Calculated properties

gaseous Si(OMe)3(dmp)⁺, doublet, cation of: (3-dimethylaminopropyl)trimethoxysilane by ωB97X-D3(BJ) → Hirshfeld charge on the Si atom 0.51 e, Hirshfeld charge on each methoxo ligand -0.10 e, Hirshfeld charge on the 3-dimethylaminopropyl ligand 0.80 e, Hirshfeld spin population on the Si atom 0.00, Hirshfeld spin population on each methoxo ligand 0, Hirshfeld spin population on the 3-dimethylaminopropyl ligand 0.98
elementary step Ru(acac)3* → Ru(CH3C(O)CHC(CH2)O)(acac)2* + H* on Ru(0001) with 15.7 Si nm⁻² preadsorbed, 1.59 nm² cell, acac: acetylacetonate by rev-vdW-DF2 (remark: this method puts whole depositions too far uphill; the search may have missed a lower arrangement of the layer) → reaction energy (each species adsorbed separately) -2.38 eV
bare Ta(110) surface, ordered monolayer of the carboxylic acid C12H25NO2 (R-COOH → RCOO* + ½ H2, R = 11-aminoundecyl), 4.35 molecules per nm², 1 per cell by r2SCAN+rVV10 on rev-vdW-DF2 geometries (remark: this kind of calculation missed its lab check; such changes were mostly too negative; a carboxylate has bent over, and binds through its carbon too) → change in work function on coating -2.57 eV
oxygen atom at a regular site near the amorphous HfO2/amorphous InGaZnO4 interface, 5.6 Å into the amorphous HfO2 from interface 2, total charge +1, reaction: O-H → H on another O, sought towards the channel's middle by HISS + transition-state theory with a kT/h prefactor (remark: one path at one site in one model; not checked against measurements) → log10 of the zero-point-corrected forward rate per second (at 125 °C) -1.4, log10 of the zero-point-corrected forward rate per second (at 400 °C) 4.7, log10 of the zero-point-corrected reverse rate per second (at 125 °C) -6.7, log10 of the zero-point-corrected reverse rate per second (at 400 °C) 1.5
added Mo atom in a-SiCN:H (H content 21 at.%), charge +3, mean over cells' lowest sites by r2SCAN (remark: the glass is a bond-switching model; the guest binds to a flaw of the glass in some cells) → Bader charge of Mo 1.51 e, net spin moment 2 μB
NiAl (Pm-3m), Ir_{Ni} by r2SCAN (remark: not checked against measurements) → solution energy (against bulk Ir and bulk Ni) -0.52 eV
SiHCl(OCH3)2 + CH3OH → SiH(OCH3)3 + HCl (gas-phase protonolysis) by transition-state theory with Eckart tunneling on CCSD(T)//ωB97X-D3(BJ) (remark: the same calculation in ωB97M-V missed its lab check on rates) → log10 of the rate constant in cm³ molecule⁻¹ s⁻¹ (100 °C, high-pressure limit) -22.9, log10 of the rate constant in cm³ molecule⁻¹ s⁻¹ (200 °C, high-pressure limit) -21.2, log10 of the rate constant in cm³ molecule⁻¹ s⁻¹ (300 °C, high-pressure limit) -20.1, log10 of the rate constant in cm³ molecule⁻¹ s⁻¹ (400 °C, high-pressure limit) -19.3
amorphous ternary oxide containing indium and gallium in a mole ratio of 1 to 5, Ga atom (bonded to 4 O; 3.20 Å from the defect) at an O vacancy (charge +2; the missing O was bonded to 3 Ga; nearest metals Ga at 2.1 Å, Ga at 2.5 Å, Ga at 2.8 Å, Ga at 3.1 Å and Ga at 3.2 Å) by HSE06 on r2SCAN geometries (remark: such values missed their lab check; a learned potential made the glass) → quadrupole coupling C_Q of ⁷¹Ga 21.3 MHz